Simulation summary

CuAg6Au5 in Immm by r2SCAN => absorption cross section per unit volume of a small sphere in water from 400 to 700 nm 36 μm²/μm³, absorption cross section per unit volume of a small sphere in water from 700 to 1350 nm 0.83 μm²/μm³
YScNiIr in No. 216 by r2SCAN => absorption cross section per unit volume of a small sphere in water from 400 to 700 nm 20 μm²/μm³, absorption cross section per unit volume of a small sphere in water from 700 to 1350 nm 6.9 μm²/μm³